formula & symmetry & case & theory & remark & result \\
\hline
Y$_{4}$RuCo & I422 & - & HSE03 & - & mean density of states in a window of roughly ±0.4 eV centred on E$_{F}$ 0.851 states/eV per atom \\
NiPtTe$_{10}$ & C2/m & - & DFT-HSE06 & - & mean density of states in a window of roughly ±0.4 eV centred on E$_{F}$ 0.290 states/eV per atom; largest normal-mode wavenumber at the simulation cell's Brillouin-zone center 229.7 1/cm \\
Hf$_{3}$MoSi$_{2}$ & P2/m & - & WC & doubtful: the average over energy may be far from the value at the Fermi level itself, and can even change the other way & mean density of states in a window of roughly ±0.4 eV centred on E$_{F}$ 0.580 states/eV per atom \\
La$_{3}$Y$_{3}$Bi$_{3}$Te$_{2}$Se & Cm & pressurized to 3 GPa & r2SCAN+SOC & - & mean density of states in a window of roughly ±0.4 eV centred on E$_{F}$ 0.448 states/eV per atom \\
Y$_{2}$CSe & R$\bar{3}$m & - & DFT-PBEsol & - & mean density of states in a window of roughly ±0.4 eV centred on E$_{F}$ 0.135 states/eV per atom; largest normal-mode wavenumber at the simulation cell's Brillouin-zone center 442.2 1/cm \\
WIr2Rh & Cmcm & - & BEEF-vdW & - & mean density of states in a window of roughly ±0.4 eV centred on E$_{F}$ 0.688 states/eV per atom; enthalpy of mixing ΔH$_{mix}$ from the P63/mmc end members WIr$_{3}$ and WRh$_{3}$ -5.071 meV per atom \\
Ca$_{8}$Pd$_{3}$Au & P422 & - & SG4 & - & mean density of states in a window of roughly ±0.4 eV centred on E$_{F}$ 0.656 states/eV per atom \\
Sr5CaAg4Zn2 & C2/m & at 8 GPa & DFT-PBEsol & - & mean density of states in a window of roughly ±0.4 eV centred on E$_{F}$ 0.659 states/eV per atom \\
NiCu4 & C2/m & - & DFT-r2SCAN & - & mean density of states in a window of roughly ±0.4 eV centred on E$_{F}$ 0.523 states/eV per atom \\
MoB$_{2}$ & P6$_{3}$/mmc & - & WC & - & mean density of states in a window of roughly ±0.4 eV centred on E$_{F}$ 0.273 states/eV per atom \\
CaMgInZn$_{2}$ & F222 & - & r2SCAN+rVV10 & - & mean density of states in a window of roughly ±0.4 eV centred on E$_{F}$ 0.446 states/eV per atom \\
Hf3Zr2TiSn2 & Fmmm & - & DFT-r2SCAN & - & mean density of states in a window of roughly ±0.4 eV centred on E$_{F}$ 1.058 states/eV per atom; largest normal-mode wavenumber at the simulation cell's Brillouin-zone center 192.4 1/cm; enthalpy of mixing ΔH$_{mix}$ from the I4/mmm end members Zr$_{5}$TiSn$_{2}$ and Hf$_{5}$TiSn$_{2}$ 0.840 meV per atom \\
OsAlO4 & P21/c & - & PBEsol+SOC & - & mean density of states in a window of roughly ±0.4 eV centred on E$_{F}$ 0.503 states/eV per atom; maximum atom-resolved spin moment 0.291 μ_B; maximum absolute local orbital moment 0.017 μ_B \\
Mg3Ta2NbN6 & C2/m & - & rev-vdW-DF2 & - & mean density of states in a window of roughly ±0.4 eV centred on E$_{F}$ 0.316 states/eV per atom \\
ordered HfPtSe$_{3.5}$Te$_{0.5}$ & Pm & - & r2SCAN+rVV10 & - & mean density of states in a window of roughly ±0.4 eV centred on E$_{F}$ 0.167 states/eV per atom \\
Zr$_{4}$V$_{3}$CrGe$_{4}$ & C2/m & pressurized to 5 GPa & DFT (LDA) & - & mean density of states in a window of roughly ±0.4 eV centred on E$_{F}$ 0.531 states/eV per atom \\
BaSr$_{2}$ZrAl$_{2}$O$_{9}$ & P$\bar{3}$m1 & biaxially strained by -1% in the (0001) plane & r2SCAN+SOC & - & mean density of states in a window of roughly ±0.4 eV centred on E$_{F}$ 0.615 states/eV per atom; strain energy 2.412 meV per atom; average in-plane stress (tensile positive) -3.148 GPa \\
ScCo2Cd & C2/m & - & DFT-r2SCAN & - & mean density of states in a window of roughly ±0.4 eV centred on E$_{F}$ 0.687 states/eV per atom; spin polarisation in the vicinity of the Fermi level -42.01 %; largest normal-mode wavenumber at the simulation cell's Brillouin-zone center 250.9 1/cm; maximum atom-resolved spin moment 1.417 μ_B \\
BaTeS$_{2}$ & P4mm & - & mBEEF & - & mean density of states in a window of roughly ±0.4 eV centred on E$_{F}$ 0.146 states/eV per atom \\
Ag$_{2}$ZnGeTe$_{4}$ & I$\bar{4}$2m & - & SCAN & - & mean density of states in a window of roughly ±0.4 eV centred on E$_{F}$ 0.170 states/eV per atom \\
Ti$_{2}$HfIn & Cmmm & - & DFT-PBEsol & - & mean density of states in a window of roughly ±0.4 eV centred on E$_{F}$ 1.234 states/eV per atom; largest normal-mode wavenumber at the simulation cell's Brillouin-zone center 242.7 1/cm \\
TaNb5N6 & P-6m2 & - & r2SCAN+SOC & - & mean density of states in a window of roughly ±0.4 eV centred on E$_{F}$ 0.193 states/eV per atom \\
CuAu$_{3}$Ag$_{8}$ & C2/m & - & SOGGA & - & mean density of states in a window of roughly ±0.4 eV centred on E$_{F}$ 0.252 states/eV per atom \\
Cd$_{2}$InBi & P4/mmm & - & DFT (LDA) & - & mean density of states in a window of roughly ±0.4 eV centred on E$_{F}$ 0.437 states/eV per atom; largest normal-mode wavenumber at the simulation cell's Brillouin-zone center 123.2 1/cm \\
ordered Sn$_{0.5}$Ge$_{0.5}$PbSe$_{4}$ & P2/m & - & MS0 & - & mean density of states in a window of roughly ±0.4 eV centred on E$_{F}$ 0.380 states/eV per atom \\
Mg$_{2}$PtAuSb$_{2}$ & P$\bar{4}$m2 & - & DFT-PBEsol & - & mean density of states in a window of roughly ±0.4 eV centred on E$_{F}$ 0.229 states/eV per atom; G$_{H}$ 41.36 GPa; aggregate Young's modulus Y (VRH) 107.9 GPa; largest normal-mode wavenumber at the simulation cell's Brillouin-zone center 250.1 1/cm; enthalpy of mixing ΔH$_{mix}$ from the F$\bar{4}$3m end members MgPtSb and MgAuSb -30.14 meV per atom; polycrystalline Poisson's ratio ν (Hill average) 0.305 \\
Ru2CuPtO8 & Immm & - & DFT (LDA) & - & mean density of states in a window of roughly ±0.4 eV centred on E$_{F}$ 0.644 states/eV per atom \\
Zr$_{8}$LiPdAg$_{2}$ & I4/mmm & [100], [001] shear strain component = +4.5% & r2SCAN+D3(BJ)-ATM & - & mean density of states in a window of roughly ±0.4 eV centred on E$_{F}$ 0.671 states/eV per atom; strain energy 7.904 meV per atom; shear stress 2.774 GPa \\
TiMo$_{3}$S$_{6}$Te$_{2}$ & P3m1 & using the ZrMo$_{3}$S$_{6}$Te$_{2}$ cell parameters & rev-vdW-DF2 & - & mean density of states in a window of roughly ±0.4 eV centred on E$_{F}$ 0.265 states/eV per atom; spin polarisation in the vicinity of the Fermi level 8.22 %; maximum atom-resolved spin moment 0.138 μ_B \\
FeBe$_{3}$ & P4/mmm & -1.6% uniaxial deformation along [110] & DFT-PBEsol & not the ground state & mean density of states in a window of roughly ±0.4 eV centred on E$_{F}$ 0.513 states/eV per atom; largest normal-mode wavenumber at the simulation cell's Brillouin-zone center 627.6 1/cm; maximum atom-resolved spin moment 0.950 μ_B; strain energy 1.892 meV per atom; longitudinal stress in uniaxial tension (+) or compression (−) -4.881 GPa \\
La$_{2}$YRu$_{3}$Si$_{6}$ & C2/m & - & SG4 & - & mean density of states in a window of roughly ±0.4 eV centred on E$_{F}$ 0.597 states/eV per atom \\
CrFe$_{2}$Ir$_{9}$ & P$\bar{3}$m1 & - & DFT-PBEsol & doubtful: two programs disagree under PBEsol & mean density of states in a window of roughly ±0.4 eV centred on E$_{F}$ 1.096 states/eV per atom; enthalpy of mixing ΔH$_{mix}$ from the Pm$\bar{3}$m end members FeIr$_{3}$ and CrIr$_{3}$ 1.781 meV per atom \\